1. triiron nitride (#187): MACE-MPA-0 (machine-learned potential) formation energy 0.1 eV/atom
2. ZnNi5 (#65): PBEsol density of states within about 0.2 eV of the Fermi level 1.266 states/eV per atom, spin polarisation near the Fermi level -58.28 %, largest spin moment on one atom 0.415 μB, magnetocrystalline anisotropy (positive for an easy axis) -0.009 meV/atom, magnetocrystalline anisotropy per volume (positive for an easy axis) -0.140 MJ/m³, orbital moment of the most magnetic element 0.030 μB
3. Ba2AgAuIn (#44), +2.4% [010] uniaxial strain: LDA density of states within about 0.2 eV of the Fermi level 0.691 states/eV per atom
4. AgSnTlS3 (#63), +1.6% biaxial strain parallel to (001): r2SCAN lattice constant a 3.923 Å, lattice constant b 14.36 Å, lattice constant c 10.47 Å, density 5.936 g/cm³, mean distance to the nearest neighbour 2.528 Å, shortest distance from Sn to its first shell of neighbours 2.620 Å
5. Zn2Si2P3Sb (C2): SevenNet-0 (machine-learned potential) bulk modulus 68 GPa
6. TiCo7 (P-6m2): AM05 (remark: doubtful) magnetic moment 1.1 μB/atom
7. PbZnSn2SeS3 (#8): PET-OMat-S (machine-learned potential) (remark: doubtful: it relaxed to a cell whose proportions differ from the given one's by over 8%) volume 27 Å³/atom
8. MoB4 (Immm): PBEsol formation energy -0.2 eV/atom
9. ordered Rb0.5Li0.5O3 (#12): PBEsol volume 14 Å³/atom
10. rock-salt indium phosphide: BLYP bulk modulus 54 GPa [measured: bulk modulus 130 GPa (6-coordinate, high-pressure phase)]
11. RuPtNi2Ge2 (#99): SCAN+rVV10 (remark: doubtful: it includes the strain energy of another functional's geometry) formation energy -0.3 eV/atom
12. ordered Zr1.5Ti1.5Ga (#187): MACE-MPA-0 (machine-learned potential) bulk modulus 120 GPa
13. K4In4Po3Te (#8): PET-MAD-S 1.6 (machine-learned potential) lowest optical phonon at the zone centre (negative if imaginary) 36.84 cm⁻¹
14. UIr2Ge2 (I4/mmm): PBEsol (remark: not the ground state) volume 17 Å³/atom
15. BeZnSn2As4 (#82): PBEsol volume 23 Å³/atom
16. Ga5PAs2Sb2 (I-4m2): r2SCAN bulk modulus 65 GPa